compound & space group & system & theory & remark & maximum zone-center phonon frequency (no LO-TO splitting) [1/cm] \\
\hline
AuGeTe4 & C2/m & -1.2% biaxial strain in the (010) plane & MACE-MPA-0 (machine-learned potential) & without LO-TO splitting & 145 \\
In2B2NSb3 & P3m1 & - & HSE06 & without LO-TO splitting & 617 \\
TaPd2 & #71 & - & GGA-PBEsol & without LO-TO splitting & 208 \\
PH2F3 & Cmcm & at 0.5 GPa & HSE06+D3 & without LO-TO splitting & 2673 \\